DFT results

compound & space group & case & functional & remark & result \\
\hline
GaB₂ & P6/mmm & - & r²SCAN & - & cell parameter a 3.056 Å; unit-cell parameter c 3.479 Å; crystal density 5.392 g/cm^3; mean nearest-neighbor separation 2.002 Å; average distance between Ga and its 12 nearest neighbours 2.478 Å \\
Sr₂Pd₂Bi₃ & - & slab model of the (100) surface, film thickness ~11 Å, plane indexed on the ordered lattice, P replacing the outermost Bi atoms & TM & doubtful & density of electronic states g(E) within roughly 0.2 eV on either side of the Fermi level 0.320 states/eV per atom \\
Ti₂ZrMoS₈ & C2/m & - & rVV10 & - & ΔEf -1.28 eV/atom \\
LaY₃Ni₄O₁₀ & Pm & - & HSE & - & crystal density 6.263 g/cm^3; mean nearest-neighbor separation 1.994 Å; cell parameter a 6.332 Å; b lattice parameter 5.284 Å; unit-cell parameter c 6.342 Å; conventional unit cell angle β 90.44 degrees \\
MnFe₂Co & Pmm2 & (110)-oriented surface, 10.2 Å slab & HSE & - & total magnetic moment per atom 2.90 μB/atom \\
Ga₂Al₃PSb₂As₂ & C2 & - & MACE-MPA-0 (machine-learned potential) & - & average volume per atom 25.2 Å^3/atom \\
PtAu₅Ag₄ & P4/mmm & - & GGA-PBEsol & - & frequency of the lowest Γ-point optical mode (negative values denote imaginary frequencies) 26.57 cm⁻¹ \\
Y₆Au₅Sn & Cmmm & - & GGA-PBEsol & - & density of electronic states g(E) within roughly 0.4 eV on either side of the Fermi level 0.720 states/eV per atom \\
HfNbWC3 & P3m1 & Sc substituting for Hf, 1 in 4 & SG4 & - & density of electronic states g(E) within roughly 0.4 eV on either side of the Fermi level 0.282 states/eV per atom \\
PtAg₁₅ & P6̄m2 & neutral C interstitial (Cᵢ), 32 atoms per supercell & GGA-PBEsol & - & density of electronic states g(E) within roughly 0.4 eV on either side of the Fermi level 0.281 states/eV per atom \\
GdSeO₃Cl & Pnma & substitutional P on the O site (PO) (2-fold site), 1 in every 12 substituted & GGA-PBEsol & - & substitutional energy 5.07 eV \\
Hf₄Se & - & slab model of the (100) surface, ca. 8 Å thick, outermost hafnium exchanged for zirconium & HSE12s & - & calculated band gap Eg 0.00 eV \\
NbVMo₃ & Cmcm & - & HSE & doubtful: it includes the strain energy of another functional's geometry & ΔEf -0.11 eV/atom \\
In5Ge & - & (010) film, about 8 Å thick, with Al for the outermost In & HSE & - & density of electronic states g(E) within roughly 0.2 eV on either side of the Fermi level 0.344 states/eV per atom \\
Cd3HgS3Se & Amm2 & - & evGW0@r²SCAN & - & calculated widest DOS gap near the Fermi level EF 1.085 eV; calculated occupied-unoccupied gap 1.085 eV \\
Ca2RuZn6 & P-3m1 & (0001) surface, 11.6 Å film & HSE & - & work function Φ 3.66 eV \\
BaZrP2 & R-3m & (11-20) surface, 3.9 Å film & GGA-PBEsol & - & electron affinity χ 2.86 eV \\
orthorhombic lanthanum gallate & - & substitutional Ba on the La site (BaLa), 1 in every 8 substituted & r²SCAN & - & total magnetic moment per cell 0.990 Bohr magnetons; maximum local spin moment 0.095 Bohr magnetons \\
Ge4BiSb3S4Te6 & Cm & - & rev-vdW-DF2 & - & crystal density 5.823 g/cm^3; mean nearest-neighbor separation 2.794 Å; cell parameter a 34.58 Å; b lattice parameter 4.096 Å; unit-cell parameter c 7.097 Å; conventional unit cell angle β 93.86 degrees \\
Mo2AsS2 & P21/m & (110) surface, 11.2 Å film & GGA-PBEsol & - & density of electronic states g(E) within roughly 0.2 eV on either side of the Fermi level 0.533 states/eV per atom \\
CaRhBi₂ & P4/nmm & - & HSE & - & density of electronic states g(E) within roughly 0.4 eV on either side of the Fermi level 0.493 states/eV per atom \\
Sr₄Ta₂PN₅ & P1 & mid pair & HSE & - & calculated widest DOS gap near the Fermi level EF 2.438 eV; calculated occupied-unoccupied gap 2.438 eV; defect pairing energy (negative when pairing is favourable) -0.597 eV \\
Y₂Cu₂GeSn & P3m1 & neutral vacancy on the Sn sublattice (VSn), 24-atom supercell, referenced to the pure elements & BEEF-vdW & doubtful: it includes the strain energy of another functional's geometry & ΔEf 2.51 eV \\
In₆GaAs₇ & R3m & - & BEEF-vdW & - & ΔEf -0.23 eV/atom \\